formula & system & functional & remark & shift of the metal/oxide barrier for electrons (positive toward higher effective work function) [eV] \\
\hline
interstitial Cl in a stack of amorphous HfO2 between TiN(001) electrodes with 5.2 more O per nm² & 2.3 Å from the electrode's outer plane at interface 1, 8.6×10¹³ per cm² & PBEsol & one site in one model; the defect moves or rebonds away from this site; includes a wider rearrangement of the stack; only its sign was checked against measurements & -0.16 \\